Computed values

hexagonal Ir1 Na1 Te2 (P6$_3$/mmc), (0001) biaxial strain, ε$_∥$ = +1.5%, ε$_⊥$ = 0 by PBE0 -> calculated lowest direct band-gap energy E$_{dir}$ 1.814 eV, energy difference ΔE with respect to the unstrained lattice 5.789 meV/atom, mean in-plane stress (negative in compression) 2.320 GPa
tetragonal Bi2 Cs1 Mg4 Sb1 (P4/mmm) by r2SCAN+D3(BJ)-ATM (remark: doubtful) -> average ε$_∞$ 8.502, long-wavelength index of refraction (isotropic average) 2.916